Calculated properties

r2SCAN predicts that MgCdTeS (space group Pm) has a calculated energy gap of 1.53 eV. SOGGA11 gives ZnTlInSnP4 (space group I-4) (remark: doubtful: the gap is so narrow that the bands may be inverted) a me* of 0.03 m_e.